Calculated properties

| Compound | Symmetry | Functional | Remark | Result |
|---|---|---|---|---|
| Nb<sub>2</sub>Mo<sub>2</sub>Fe<sub>3</sub> | P6/mmm | r2SCAN meta-GGA | - | site magnetic moment (max.) 2.38 Bohr magnetons; saturation magnetic polarisation J<sub>s</sub> 0.00 T; absolute value of the spin polarization at E<sub>F</sub> 0.0 %; ferromagnetic stabilization energy relative to the lowest competing magnetic order -46 meV per magnetic atom |
| Sr2FeInO5 | Ima2 | r2SCAN+U | - | site magnetic moment (max.) 3.89 Bohr magnetons; saturation magnetic polarisation J<sub>s</sub> 0.00 T; ferromagnetic stabilization energy relative to the lowest competing magnetic order -208 meV per magnetic atom |
| KScCl3 | Pnma | r2SCAN meta-GGA | the magnetic order is undecided | site magnetic moment (max.) 0.67 Bohr magnetons; saturation magnetic polarisation J<sub>s</sub> 0.09 T; absolute value of the spin polarization at E<sub>F</sub> 100 %; ferromagnetic stabilization energy relative to the lowest competing magnetic order 0.8 meV per magnetic atom |
| ScCoNi<sub>4</sub> | F-43m | r2SCAN meta-GGA | - | site magnetic moment (max.) 1.89 Bohr magnetons; saturation magnetic polarisation J<sub>s</sub> 0.53 T; absolute value of the spin polarization at E<sub>F</sub> 70 %; ferromagnetic stabilization energy relative to the lowest competing magnetic order 90.4 meV per magnetic atom |